Computed values

Q: What does SevenNet-l3i5 (machine-learned potential) give for monoclinic K2Na2ThS4 (No. 12)?
A: The arithmetic mean of the Voigt and Reuss shear moduli is 12.61 GPa, the isotropic Young's modulus in the Voigt–Reuss–Hill (VRH) scheme is 31.92 GPa, the VRH Poisson's ratio is 0.266, the polycrystalline longitudinal sound velocity is 3.675 km s⁻¹, the polycrystalline shear wave velocity is 2.075 km s⁻¹ and the Debye temperature derived from elastic moduli is 219.9 K.

Task: estimate the r2SCAN result for trigonal CdHgZnS3 (No. 156).
Answer: harmonic average of the effective mass of holes over crystal directions 0.290 m_e

Q: What does HSE06 give for trigonal ordered Si0.5Ge0.5 (No. 164) (-0.75% biaxial strain parallel to (0001))?
A: The strain perpendicular to the (0001) plane is 0.221 %.

Task: estimate the r2SCAN+rVV10 result for orthorhombic K2PdS2 (No. 36).
Answer: V/N 24.4 Å^3/atom

Task: estimate the r2SCAN result for trigonal SrPtTeO6 (No. 149).
Answer: a-axis lattice constant 5.231 angstrom, length of lattice vector c 5.404 angstrom, density 6.564 g cm⁻³, mean distance to the closest neighbouring atom 2.017 angstrom, d_min(O–first shell) 1.946 angstrom and distance from O to its farthest first-shell neighbor 2.015 angstrom

Q: What does r2SCAN+SOC give for HfZr5N6 (P-6m2)?
A: The ΔH_f is -1.90 eV atom⁻¹.

Task: estimate the r2SCAN result for PtTeO4 (I-4) (remark: without LO-TO splitting).
Answer: maximum zone-center phonon frequency (no LO-TO splitting) 687 cm-1

Task: estimate the r2SCAN+SOC result for monoclinic Y2In2Se (No. 12).
Answer: density of states N(E) averaged over approximately E_F ± 0.4 eV 0.232 states/eV per atom

Q: What does PBEsol give for rhombohedral Ca3MgC4N8 (No. 166)?
A: The bulk modulus B is 80 GPa.

Q: What does Stillinger-Weber (force field) give for trigonal CdZn7S4Se4 (No. 156)?
A: The arithmetic mean of the Voigt and Reuss shear moduli is 32.83 GPa, the isotropic Young's modulus in the Voigt–Reuss–Hill (VRH) scheme is 86.35 GPa, the elastic stiffness c11 is 119.1 GPa, the elastic stiffness c12 is 56.46 GPa, the elastic stiffness c13 is 53.79 GPa and the elastic stiffness c33 is 135.2 GPa.

Task: estimate the MN12-SX result for β-strontium cyanamide (sheared by +1.8% between the [11-20] and [0001] axes).
Answer: calculated direct gap E_g,dir 4.408 eV

Task: estimate the PET-OMAD-S (machine-learned potential) result for trigonal MgCdZn4Te6 (No. 156).
Answer: V/N 29.9 Å^3/atom

Q: What does r2SCAN give for orthorhombic MgHfAg4 (No. 65)?
A: The V/N is 18.0 Å^3/atom.

Q: What does r2SCAN+D4 give for tetragonal Li2HgBr4 (No. 121) (under 1 GPa pressure)?
A: The V/N is 26.9 Å^3/atom.

Q: What does PBEsol give for orthorhombic ScRhCuAu (No. 47) (in the ScRhPtAu lattice)?
A: The total EPC strength λ is 0.098 and the electronic mean free path at T = 300 K is 32.82 nm.

Task: estimate the WC result for cubic RhPdCuAl (No. 216).
Answer: density of states N(E) averaged over approximately E_F ± 0.2 eV 0.277 states/eV per atom and average electron speed at the Fermi level 6.314 10⁵ m/s

Task: estimate the r2SCAN result for monoclinic In3GaAlN5 (No. 8) (under 4 GPa pressure).
Answer: calculated direct gap E_g,dir 0.884 eV

Task: estimate the LDA result for chalcopyrite copper indium diselenide.
Answer: ΔH_f -0.35 eV atom⁻¹
Measurements on it find a formation enthalpy of -200 kJ/mol.

Task: estimate the PBEsol result for cubic NbIrCu4 (No. 216) (remark: doubtful: the average over energy may be far from the value at the Fermi level itself, and can even change the other way).
Answer: density of states N(E) averaged over approximately E_F ± 0.2 eV 0.237 states/eV per atom

Q: What does BEEF-vdW give for monoclinic Ta6O (No. 12) (under 5 GPa pressure)?
A: The V/N is 16.2 Å^3/atom.

Q: What does PET-OMAD-S (machine-learned potential) give for tetragonal CuHg2InTe4 (No. 121)?
A: The bulk modulus B is 44 GPa.

Q: What does HSE06 give for orthorhombic ordered ZnSe0.5Te0.5 (No. 59)?
A: The calculated band gap E_g is 0.00 eV.
Experimentally, ZnSe0.5Te0.5 (alloy, F-43m) has a band gap of 2.3 eV.

Task: estimate the rVV10 result for Bi4Te4SeS (P2/m) (remark: doubtful: the gap is so narrow that the bands may be crossed or inverted).
Answer: calculated band gap E_g 0.12 eV

Task: estimate the BLYP result for tetragonal BaCa2La (No. 123) (remark: doubtful: it relaxed to a cell whose proportions differ from the given one's by over 8%).
Answer: ΔH_f 0.04 eV atom⁻¹

Q: What does LDA give for hexagonal Hf4SiC2P (No. 187)?
A: The density of states N(E) averaged over approximately E_F ± 0.2 eV is 0.329 states/eV per atom.

Task: estimate the PBEsol result for rhombohedral Ga2NAs (No. 160) (under 12 GPa pressure) (remark: doubtful).
Answer: orientationally averaged unscreened plasma frequency 2.952 eV and intraband plasma frequency ω_p (E ∥ ab) 3.266 eV

Q: What does MACE-MPA-0 (machine-learned potential) give for tetragonal CaCoSn (No. 129) (remark: without LO-TO splitting)?
A: The maximum zone-center phonon frequency (no LO-TO splitting) is 209 cm-1.

Task: estimate the PBEsol result for tetragonal barium titanium selenide (BaTiSe3) (No. 99).
Answer: density of states N(E) averaged over approximately E_F ± 0.2 eV 0.281 states/eV per atom

Q: What does SevenNet-l3i5+D3(BJ) (machine-learned potential) give for rhombohedral Y2LuAlO6 (No. 148)?
A: The arithmetic mean of the Voigt and Reuss shear moduli is 66.91 GPa, the isotropic Young's modulus in the Voigt–Reuss–Hill (VRH) scheme is 173.5 GPa, the elastic stiffness c11 is 311.2 GPa, the elastic stiffness c12 is 130.0 GPa, the elastic stiffness c13 is 55.21 GPa and the elastic stiffness c33 is 218.2 GPa.

Task: estimate the PET-OMat-S (machine-learned potential) result for Y2Ni2Ga (Immm) (-0.75% biaxial strain in the (001) plane) (remark: without LO-TO splitting).
Answer: maximum zone-center phonon frequency (no LO-TO splitting) 213 cm-1

Task: estimate the SCAN+rVV10 result for rhombohedral Ba2SrRuO6 (No. 148) (remark: not the ground state).
Answer: density of states N(E) averaged over approximately E_F ± 0.2 eV 0.534 states/eV per atom, spin polarization near the Fermi level 100 % and maximum local spin moment 1.407 μB

Task: estimate the r2SCAN result for Mg5S2SeTe2 (Cm).
Answer: ε_∞ (isotropic average) 4.472 and static refractive index n(0) averaged over directions 2.115